Computed values

| formula | space group | functional | result |
|---|---|---|---|
| Ru3P2 | P-3m1 | DFT (r2SCAN) | density 8.81 g/cm³; cohesive energy 5.69 eV/atom; states at Fermi level 0.443 per eV per atom |
| Ga2I3 | P21/c | r2SCAN+rVV10 | density 4.70 g/cm³; energy above competing phases 9 meV/atom; cohesive energy 2.52 eV/atom |
| PbNi2Nd4Sb3 | R3m | DFT (r2SCAN) | density 7.72 g/cm³; energy above competing phases 75 meV/atom; states at Fermi level 0.32 per eV per atom |
| WLu6O12 | R-3 | DFT (r2SCAN) | density 9.76 g/cm³; energy above competing phases -10 meV/atom; cohesive energy 7.18 eV/atom |